Calculated properties

1. K2Cu2SeS (Amm2): r²SCAN+rVV10 m<sub>e</sub>*[100] 0.16 m₀, m<sub>e</sub>* along c 1.2 m₀, effective electron mass in the b direction 1.5 m₀
2. C<sub>7</sub>H<sub>8</sub>MnO<sub>7</sub> (P3<sub>2</sub>21, #154): r²SCAN+rVV10 ab-plane effective electron mass 24 m₀
3. PbS<sub>5</sub>U<sub>2</sub> (P2<sub>1</sub>/c, #14): DFT-r2SCAN m<sub>e</sub>* (4° from c*) 8.1 m₀, effective electron mass in the b direction 12 m₀, effective electron mass at 4° to the a direction 37 m₀
4. C<sub>10</sub>H<sub>10</sub>MnN<sub>8</sub>O<sub>6</sub> (P-1, #2): r²SCAN+rVV10 effective electron mass at 11° to the a direction 1.3 m₀, electron effective mass along a direction 6° from [1−1−1] 2.7 m₀, electron effective mass along a direction 10° from [1−11] 7.3 m₀